With DFT-r2SCAN, we obtain for Mg2ZnNpO6 (R3) a Mg–O nearest-neighbor distance of 2.03 Å, a Zn–O nearest-neighbor distance of 2.05 Å and a Np–O nearest-neighbor distance of 2.06 Å. Calculations on ZrPd7Sn2 (#139) with DFT-r2SCAN yield a mean atomic volume of 18 Å³ per atom. With r²SCAN+rVV10, we obtain for BaSr2As (#160) an absolute value of eQV_zz/h at the arsenic nucleus of 55.0 MHz and a frequency of the uppermost As NQR line of 27.5 MHz. Calculations on LaMnRu (#74) with DFT-r2SCAN yield an average partial charge on lanthanum by Bader partitioning of 1.07 e, an average partial charge on manganese by Bader partitioning of 0.17 e and an average partial charge on ruthenium by Bader partitioning of -1.24 e.